Computed values

PdCu₂Sn₂ (11-20) in P-6m2, No. 187 (8.8 Å thick layer) was studied in DFT-HSE06 (remark: doubtful: it includes the strain energy of another functional's geometry), where its surface energy per unit area equals 0.80 J m⁻².
Sr₂AlGeAs (010) in P2₁/m, No. 11 (12.8 Å thick layer) was studied in optB88-vdW (remark: doubtful: it includes the strain energy of another functional's geometry), where its surface energy per unit area equals 0.89 J m⁻².
ordered In₀.₅Ga₀.₅As₀.₂₅Sb₀.₇₅ (11-20) in P3m1, No. 156 (11.0 Å thick layer) was studied in DFT-r2SCAN, where its surface energy per unit area equals 0.32 J m⁻².
Ir₄CuAl₅ (110) in P4/mmm, No. 123 (8.4 Å thick layer) was studied in DFT-HSE06 (remark: doubtful: it includes the strain energy of another functional's geometry), where its surface energy per unit area equals 1.99 J m⁻².
VMnAl₂ (110) in F-43m, No. 216 (16.6 Å thick layer) was studied in DFT-r2SCAN (remark: doubtful), where its surface energy per unit area equals 0.90 J m⁻².
ordered LiBa₀.₅Sr₀.₅Bi (11-20) in P-3m1, No. 164 (7.4 Å thick layer) was studied in DFT-r2SCAN, where its surface energy per unit area equals 0.64 J m⁻².
Within DFT-PBEsol, the (001) surface of rutile VO2 in P42/mnm (5.6 Å film) is found to have a surface energy per unit area of 1.25 J m⁻².
NaLi₂LaP₂ (11-20) in P-3m1, No. 164 (10.7 Å thick layer) was studied in optB86b-vdW (remark: doubtful: it includes the strain energy of another functional's geometry), where its surface energy per unit area equals 1.06 J m⁻².